tetragonal MnNi14Cu [P4/mmm]
functional: r2SCAN
net magnetization: 0.91 T
spin polarisation P(EF): -70 %

CaFeTi2O6 [P42/nmc]
functional: r2SCAN+U
net magnetization: 0.44 T

Ba3Fe2NbO9 [P-3m1]
functional: r2SCAN+U
net magnetization: 0.54 T
spin polarisation P(EF): 100 %

cubic Ni3MoTe4 [P-43m]
functional: r2SCAN
net magnetization: 0.10 T
spin polarisation P(EF): -66 %

orthorhombic GdPaTe4 [Imm2]
functional: r2SCAN+rVV10
net magnetization: 0.53 T
spin polarisation P(EF): 42 %

SrPb2CrF8 [P-1]
functional: r2SCAN+U
net magnetization: 0.24 T

cubic Ba2CaAsO6 [Fm-3m]
functional: r2SCAN
net magnetization: 0.083 T
spin polarisation P(EF): -100 %

La2Co2SnSi [P4mm]
functional: r2SCAN
net magnetization: 0.25 T
spin polarisation P(EF): -26 %

LaMn4S8 [R-3m]
functional: r2SCAN
net magnetization: 0.20 T
spin polarisation P(EF): 81 %

orthorhombic Li4SrYb2P4 [Immm]
functional: r2SCAN
net magnetization: 0.018 T
spin polarisation P(EF): -86 %

rhombohedral Li4CuPu3S8 [R-3m]
functional: r2SCAN
net magnetization: 0.48 T
spin polarisation P(EF): 100 %

In2USnCl8 [P-1]
functional: r2SCAN+rVV10
net magnetization: 0.064 T